DFT results

Task: estimate the r²SCAN+rVV10 result for β-Si3N4(10-10) after exchange of 0.8 N/nm² for Cl at a Cl:N ratio of 3:1, starting from the bare surface (surface unit cell of 1.32 nm²) (remark: a rebuilt layer, which a real surface needn't reach).
Answer: mean Bader charge (added Cl bonded to 1 Si) -0.78 e and mean Cl-Si bond length (added Cl bonded to 1 Si) 2.036 Å

Q: What does r²SCAN+rVV10 give for initially bare rutile SnO2(110), after adsorbing 0.8 HCl per nm² (1.29 nm² cell) (remark: sensitive to the slab's thickness)?
A: The mean Bader charge (added Cl bonded to 1 Sn) is -0.61 e and the mean Cl-Sn bond length (added Cl bonded to 1 Sn) is 2.393 Å.

Task: estimate the r²SCAN+rVV10 result for the initially clean (0001) facet of α-phase Al2O3 with HF adsorbed to a surface density of 7.3 × 10¹⁴ molecules/cm² (surface unit cell of 1.37 nm²) (remark: a rebuilt layer, which a real surface needn't reach).
Answer: mean Bader charge (added F bonded to 1 Al) -0.88 e and mean F-Al bond length (added F bonded to 1 Al) 1.692 Å

Task: estimate the r²SCAN+rVV10 result for the (101) surface of α-cristobalite SiO2 at an initial F coverage of 4.9 nm⁻² and an added HF coverage of 3.7 nm⁻² (surface unit cell of 1.63 nm²) (remark: a rebuilt layer, which a real surface needn't reach).
Answer: mean Bader charge (added F bonded to 1 Si) -0.86 e and mean F-Si bond length (added F bonded to 1 Si) 1.577 Å